First-principles data

With DFT (PBEsol), we obtain for monoclinic Hf2V4AsP (space group C2/m) (superlattice with 2/2 periodicity) a cell volume per atom of 15 Å^3/atom.